Computed values

Within RPBE, O-site Cl (next to 2 Ta) in Ba2O6ScTa (Amm2, No. 38) (sublattice concentration 1/18) (remark: doubtful) is found to have a total magnetic moment per cell of 0.111 μ_B and a maximum local spin moment of 0.014 μ_B.
Within PBEsol, Li substituting for Mg in akimotoite (MgSiO3) (R-3) (1 in 8) is found to have a total magnetic moment per cell of 0.999 μ_B and a maximum local spin moment of 0.076 μ_B.
C-site P (5-fold site) in rhombohedral Al4C3 (sublattice concentration 1/12) was studied in PBEsol (remark: doubtful), where its total magnetic moment per cell equals 0.000 μ_B and its maximum local spin moment equals 0.000 μ_B.
Within PBEsol+D3(BJ)+U, Ga-site Zn (site 4 of 8) in ordered GaSe0.5S0.5 (P3m1, No. 156) (Zn doping level: 12.5%) (remark: doubtful) is found to have a total magnetic moment per cell of 0.079 μ_B and a maximum local spin moment of 0.016 μ_B.